Calculated properties

| Crystal | System | Theory | Bader charge of the reacting Cl at the TS [e] | Bader charge of the reacting H at the TS [e] |
|---|---|---|---|---|
| (101̄4) facet of MgCl₂ | ligand transfer Cl* + CF3COOH → CF3COO* + HCl, which hands CF3COO to a top Mg atom (originally bonded to 5 Cl), 1.56 nm² supercell | r²SCAN+rVV10 | -0.52 | 0.43 |